* HfTiO4 in P-1, interstitial Ti: r2SCAN with HSE06 band edges (remark: further charges may be stable) ZPL energy for hole capture by the +3 charge state 3.00 eV, Franck–Condon relaxation energy on hole trapping by the +3 charge state 0.94 eV, average vibrational quantum for hole capture by a center of charge +3 70 meV, lower limit of the Huang-Rhys parameter for hole capture at q = +3 13.5, ΔEb (classical, nonradiative hole capture, q = +3) 1.13 eV, luminescence band maximum for radiative capture of a hole by the defect with charge +3 2.06 eV
* Co3Ga2Ge in Cmmm, Ru at infinite dilution: r²SCAN (remark: it replaces Co) heat of solution ΔH_sol at the solubility limit 0.34 eV, volume change 4.2 Å³ per solute atom, impurity moment μ_imp -0.2 Bohr magnetons
* ErCoSi2 in Cmcm, Co and Si on each other's sites, charge: 0: r²SCAN formation energy of a close antisite pair 0.67 eV
* CuMgVO4 in Cmcm, nitrogen dopant on an oxygen site, frac. coords [0, 0.24, 0.53], Wyckoff symbol 8f: DD-RSH-CAM (remark: further charges may be stable) E(0/-1) - E_VBM 2.70 eV, E_CBM - E(0/-1) 1.38 eV
* Ti3O3N2 in Cmcm, sulfur dopant on a nitrogen site: r2SCAN with HSE06 band edges (remark: further charges may be stable) E(+1/0) - E_VBM 2.72 eV, E_CBM - E(+1/0) 0.01 eV
* AgCuNi2F8(110) surface in Cmmm, top layer a half-occupied layer of AgCu, then 2 F: r²SCAN surface energy per unit area 0.72 J/m^2
* MgCdO2(10-17) surface in R-3m, top layer a half-occupied layer of O, then Cd, from the bulk band edges: r²SCAN ionization potential 5.64 eV
* Y3GaS6(110) surface in Cmc2_1, top layer S, then Y, S and S: r²SCAN surface energy per unit area 0.63 J/m^2